First-principles data

Crystal  Space group  Method  Remark  Alloy formation enthalpy from the Fm-3m parent compounds Rb2NaIrCl6 and Cs2NaIrCl6 [meV per atom]
CsRbNaIrCl6  F-43m  DFT-LDA  doubtful: it includes the strain energy of another functional's geometry  0.978